DFT results

r2SCAN predicts that Na migration by the interstitial mechanism in cubic BAs (F-43m) (path: the lowest for long-range travel, charge +1) (remark: not checked against measurements) has a diffusion barrier at -1.5% volume change under isotropic (hydrostatic) strain of 2.022 eV, a diffusion barrier at +1.5% volume change under isotropic (hydrostatic) strain of 1.932 eV, a migration energy at -2% biaxial strain in the (001) plane for the most favorable orientation of 2.061 eV, a migration energy at +2% biaxial strain in the (001) plane for the most favorable orientation of 1.875 eV, a lowest migration barrier over all orientations with uniaxial stress along [110] giving -1% strain of 1.935 eV and a lowest migration barrier over all orientations with uniaxial stress along [110] giving +1% strain of 1.893 eV.

r2SCAN gives As_i migration in α-quartz SiO2 (path: the lowest for long-range travel along one line, charge -1) (remark: a rival form or path lies close; depends on the cell's size; not checked against measurements) a diffusion barrier at -1.5% volume change under isotropic (hydrostatic) strain of 0.812 eV, a diffusion barrier at +1.5% volume change under isotropic (hydrostatic) strain of 0.810 eV, a hopping barrier for (001) biaxial strain of -2% of 0.921 eV, a hopping barrier for (001) biaxial strain of +2% of 0.725 eV, a lowest migration barrier over all orientations with uniaxial stress along [100] giving -1% strain of 0.842 eV and a lowest migration barrier over all orientations with uniaxial stress along [100] giving +1% strain of 0.774 eV.

r2SCAN gives Zn_i migration in zinc-blende SiGe (F-43m, cubic) (an ordered alloy, path: the lowest for long-range travel, charge +2) (remark: a rival form or path lies close; not checked against measurements) a diffusion barrier at -1.5% volume change under isotropic (hydrostatic) strain of 0.348 eV, a diffusion barrier at +1.5% volume change under isotropic (hydrostatic) strain of 0.291 eV, a migration energy at -2% biaxial strain in the (001) plane for the most favorable orientation of 0.376 eV, a migration energy at +2% biaxial strain in the (001) plane for the most favorable orientation of 0.277 eV, a lowest migration barrier over all orientations with uniaxial stress along [110] giving -1% strain of 0.326 eV and a lowest migration barrier over all orientations with uniaxial stress along [110] giving +1% strain of 0.303 eV.

r2SCAN predicts that Pt_i migration in cubic In2O3 (path: the lowest for long-range travel, charge +2) (remark: depends on the cell's size; a rival form or path lies close; not checked against measurements) has a diffusion barrier at -1.5% volume change under isotropic (hydrostatic) strain of 1.471 eV, a diffusion barrier at +1.5% volume change under isotropic (hydrostatic) strain of 1.233 eV, a migration energy at -2% biaxial strain in the (001) plane for the most favorable orientation of 1.872 eV, a migration energy at +2% biaxial strain in the (001) plane for the most favorable orientation of 1.355 eV, a lowest migration barrier over all orientations with uniaxial stress along [110] giving -1% strain of 1.377 eV and a lowest migration barrier over all orientations with uniaxial stress along [110] giving +1% strain of 1.310 eV.

r2SCAN predicts that Be_i migration in monoclinic ZrO2 (P2_1/c, monoclinic) (path: the lowest for long-range travel along one line, charge +2) (remark: not checked against measurements) has a diffusion barrier at -1.5% volume change under isotropic (hydrostatic) strain of 0.638 eV, a hopping barrier for (001) biaxial strain of +2% of 0.586 eV, a migration barrier Em, uniaxially stressed along [100] to -1% strain of 0.605 eV and a migration barrier Em, uniaxially stressed along [100] to +1% strain of 0.537 eV.

r2SCAN predicts that Br migration by the interstitial mechanism in β-Si3N4 (P63/m) (path: the lowest for long-range travel along one line, charge +1) (remark: not checked against measurements) has a diffusion barrier at -1.5% volume change under isotropic (hydrostatic) strain of 0.302 eV, a diffusion barrier at +1.5% volume change under isotropic (hydrostatic) strain of 0.360 eV, a hopping barrier for (001) biaxial strain of -2% of 0.262 eV, a hopping barrier for (001) biaxial strain of +2% of 0.394 eV, a lowest migration barrier over all orientations with uniaxial stress along [100] giving -1% strain of 0.274 eV and a lowest migration barrier over all orientations with uniaxial stress along [100] giving +1% strain of 0.290 eV.

PBEsol predicts that rhodium-vacancy-assisted migration of rhodium-site nickel in Rh (Fm-3m, cubic) (path: the lowest for long-range travel) (remark: this method missed its lab check) has a diffusion barrier at -1.5% volume change under isotropic (hydrostatic) strain of 1.767 eV, a diffusion barrier at +1.5% volume change under isotropic (hydrostatic) strain of 1.651 eV, a migration energy at -2% biaxial strain in the (111) plane for the most favorable orientation of 1.780 eV, a migration energy at +2% biaxial strain in the (111) plane for the most favorable orientation of 1.566 eV, a lowest migration barrier over all orientations with uniaxial stress along [100] giving -1% strain of 1.680 eV and a lowest migration barrier over all orientations with uniaxial stress along [100] giving +1% strain of 1.600 eV.

r2SCAN gives Zn_i migration in HfZrO4 (Pc, monoclinic) (an ordered alloy, path: the lowest for long-range travel along one line, charge +2) (remark: a rival form or path lies close; not checked against measurements) a diffusion barrier at -1.5% volume change under isotropic (hydrostatic) strain of 1.677 eV, a diffusion barrier at +1.5% volume change under isotropic (hydrostatic) strain of 1.636 eV, a hopping barrier for (001) biaxial strain of -2% of 1.724 eV, a hopping barrier for (001) biaxial strain of +2% of 1.662 eV, a migration barrier Em, uniaxially stressed along [100] to -1% strain of 1.694 eV and a migration barrier Em, uniaxially stressed along [100] to +1% strain of 1.620 eV.

r2SCAN predicts that Co_i migration in 3C-SiC (F-43m, cubic) (path: the lowest for long-range travel, charge 0) (remark: not checked against measurements) has a diffusion barrier at -1.5% volume change under isotropic (hydrostatic) strain of 2.643 eV, a diffusion barrier at +1.5% volume change under isotropic (hydrostatic) strain of 2.448 eV, a migration energy at -2% biaxial strain in the (001) plane for the most favorable orientation of 2.654 eV, a migration energy at +2% biaxial strain in the (001) plane for the most favorable orientation of 2.249 eV, a lowest migration barrier over all orientations with uniaxial stress along [110] giving -1% strain of 2.522 eV and a lowest migration barrier over all orientations with uniaxial stress along [110] giving +1% strain of 2.441 eV.

RPBE predicts that F migration by the interstitial mechanism in hcp Co (P63/mmc) (path: the lowest for long-range travel) (remark: a rival form or path lies close; this method missed its lab check) has a diffusion barrier at -1.5% volume change under isotropic (hydrostatic) strain of 0.370 eV, a diffusion barrier at +1.5% volume change under isotropic (hydrostatic) strain of 0.370 eV, a hopping barrier for (001) biaxial strain of -2% of 0.357 eV, a lowest migration barrier over all orientations with uniaxial stress along [100] giving -1% strain of 0.348 eV and a lowest migration barrier over all orientations with uniaxial stress along [100] giving +1% strain of 0.336 eV.

r2SCAN predicts that H_i migration in sphalerite ZnTe (path: the lowest for long-range travel, charge -1) (remark: a rival form or path lies close; not checked against measurements) has a diffusion barrier at -1.5% volume change under isotropic (hydrostatic) strain of 0.963 eV, a diffusion barrier at +1.5% volume change under isotropic (hydrostatic) strain of 0.992 eV, a migration energy at -2% biaxial strain in the (001) plane for the most favorable orientation of 0.859 eV, a migration energy at +2% biaxial strain in the (001) plane for the most favorable orientation of 0.795 eV, a lowest migration barrier over all orientations with uniaxial stress along [110] giving -1% strain of 0.960 eV and a lowest migration barrier over all orientations with uniaxial stress along [110] giving +1% strain of 0.859 eV.

r2SCAN gives W_i migration in wurtzite GaN (path: the lowest for long-range travel within one plane, charge +3) (remark: a rival form or path lies close; the supercell may bias an open shell's anisotropy; not checked against measurements) a diffusion barrier at -1.5% volume change under isotropic (hydrostatic) strain of 1.288 eV, a diffusion barrier at +1.5% volume change under isotropic (hydrostatic) strain of 1.223 eV, a hopping barrier for (001) biaxial strain of +2% of 1.078 eV, a lowest migration barrier over all orientations with uniaxial stress along [100] giving -1% strain of 1.209 eV and a lowest migration barrier over all orientations with uniaxial stress along [100] giving +1% strain of 1.189 eV.

r2SCAN gives P_i migration in zinc-blende AlAs (F-43m, cubic) (path: the lowest for long-range travel, charge -1) (remark: not checked against measurements) a diffusion barrier at -1.5% volume change under isotropic (hydrostatic) strain of 1.023 eV, a diffusion barrier at +1.5% volume change under isotropic (hydrostatic) strain of 1.018 eV, a migration energy at -2% biaxial strain in the (001) plane for the most favorable orientation of 0.976 eV, a migration energy at +2% biaxial strain in the (001) plane for the most favorable orientation of 0.948 eV, a lowest migration barrier over all orientations with uniaxial stress along [110] giving -1% strain of 1.022 eV and a lowest migration barrier over all orientations with uniaxial stress along [110] giving +1% strain of 0.978 eV.

r2SCAN gives Hf migration by the vacancy mechanism in hexagonal La2O3 (P-3m1) (path: the lowest for long-range travel within one plane, on La's site, paired with a vacancy of La, charge -2) (remark: a rival form or path lies close; not checked against measurements) a diffusion barrier at -1.5% volume change under isotropic (hydrostatic) strain of 2.055 eV, a diffusion barrier at +1.5% volume change under isotropic (hydrostatic) strain of 1.721 eV, a hopping barrier for (001) biaxial strain of -2% of 2.186 eV, a hopping barrier for (001) biaxial strain of +2% of 1.494 eV, a lowest migration barrier over all orientations with uniaxial stress along [100] giving -1% strain of 1.777 eV and a lowest migration barrier over all orientations with uniaxial stress along [100] giving +1% strain of 1.810 eV.

PBEsol gives F_i migration in Mo (Im-3m, cubic) (path: the lowest for long-range travel) (remark: this method missed its lab check) a diffusion barrier at -1.5% volume change under isotropic (hydrostatic) strain of 0.243 eV, a diffusion barrier at +1.5% volume change under isotropic (hydrostatic) strain of 0.240 eV, a migration energy at -2% biaxial strain in the (110) plane for the most favorable orientation of 0.202 eV, a migration energy at +2% biaxial strain in the (110) plane for the most favorable orientation of 0.059 eV, a lowest migration barrier over all orientations with uniaxial stress along [100] giving -1% strain of 0.214 eV and a lowest migration barrier over all orientations with uniaxial stress along [100] giving +1% strain of 0.187 eV.

r2SCAN gives fluorine-vacancy-assisted migration of fluorine-site oxygen in α-CaF2 (path: the lowest for long-range travel, charge 0) (remark: not checked against measurements) a diffusion barrier at -1.5% volume change under isotropic (hydrostatic) strain of 1.019 eV, a diffusion barrier at +1.5% volume change under isotropic (hydrostatic) strain of 1.009 eV, a migration energy at -2% biaxial strain in the (001) plane for the most favorable orientation of 0.948 eV, a migration energy at +2% biaxial strain in the (001) plane for the most favorable orientation of 0.879 eV, a lowest migration barrier over all orientations with uniaxial stress along [110] giving -1% strain of 1.005 eV and a lowest migration barrier over all orientations with uniaxial stress along [110] giving +1% strain of 0.972 eV.